1. Cu5Sb (010) (C2/m), slab thickness = 3.7 Å: r2SCAN meta-GGA (remark: doubtful) density of states within about 0.2 eV of the Fermi energy 0.296 states/eV per atom
2. MnFe6Al5, (010) film, about 12 Å thick ({110} on the underlying cubic axes), with Mg for the outermost Al: DFT (PBEsol) density of states within about 0.2 eV of the Fermi energy 0.983 states/eV per atom, DOS spin polarization near EF -2.40 %, maximum local spin moment 2.081 Bohr magnetons
3. hafnium pentatelluride (Cm): DFT-LDA density of states within about 0.2 eV of the Fermi energy 0.052 states/eV per atom
4. LaScP (100) (I4/mmm), slab thickness = 6.3 Å: rev-vdW-DF2 density of states within about 0.2 eV of the Fermi energy 1.138 states/eV per atom
5. Ca2Ni2Zn (100) (Immm), slab thickness = 4.1 Å: HSE06 hybrid DFT density of states within about 0.2 eV of the Fermi energy 0.294 states/eV per atom
6. Hf3BSe3 (010) (P21/m), slab thickness = 8.9 Å: HSE06 hybrid DFT density of states within about 0.2 eV of the Fermi energy 0.239 states/eV per atom
7. Nb2Co3Zn2 (0001) (R-3m), slab thickness = 6.3 Å: DFT (PBEsol) density of states within about 0.2 eV of the Fermi energy 0.468 states/eV per atom, maximum local spin moment 0.000 Bohr magnetons
8. Zr4Ru (100) (I4/m), slab thickness = 11.7 Å: HSEsol density of states within about 0.2 eV of the Fermi energy 0.840 states/eV per atom
9. SrRuSi2, (010) film, about 8 Å thick (on the ordered crystal's own axes): DFT (PBEsol) density of states within about 0.2 eV of the Fermi energy 0.636 states/eV per atom
10. inverse Heusler Fe2CoSi (110) (F-43m), slab thickness = 7.8 Å: DFT-LDA (remark: doubtful) density of states within about 0.2 eV of the Fermi energy 0.800 states/eV per atom, DOS spin polarization near EF -24.48 %
11. LaAlGe2 (Cmcm): r2SCAN+SOC density of states within about 0.2 eV of the Fermi energy 0.344 states/eV per atom
12. Fe6Ga2Al (100) (C2/m), slab thickness = 7.9 Å: DFT (PBEsol) (remark: doubtful: the cells may differ in a second way, such as a distortion that only some of them made, so their differences needn't come from the stated change) density of states within about 0.2 eV of the Fermi energy 0.662 states/eV per atom, DOS spin polarization near EF -33.36 %
13. CaAu2GaGe (P4/nmm): DFT (PBEsol) density of states within about 0.2 eV of the Fermi energy 0.401 states/eV per atom
14. Au5Zn2Ga2, (001) film, about 10 Å thick (on the ordered crystal's own axes), with Pt for the outermost Au: BEEF-vdW density of states within about 0.2 eV of the Fermi energy 0.254 states/eV per atom
15. YbGa (Pm-3m), (110) surface, 7.5 Å film: MS-PBEl density of states within about 0.2 eV of the Fermi energy 0.633 states/eV per atom
16. V2CAs2 (R-3m), two-dimensional structure, layer number N = 1: DFT-LDA density of states within about 0.2 eV of the Fermi energy 0.706 states/eV per atom